First-principles data

Formula & Symmetry & Functional & Density of electronic states g(E) within roughly 0.2 eV on either side of the Fermi level [states/eV per atom] & DOS spin polarization near E$_{F}$ [%] & Maximum local spin moment [Bohr magnetons] \\
\hline
FeNi$_{2}$Pd$_{4}$Co & P4mm & r²SCAN & 0.959 & -71.16 & 3.266 \\
V$_{2}$WS$_{2}$Se$_{4}$ & P3m1 & rev-vdW-DF2 & 0.318 & -6.24 & 0.804 \\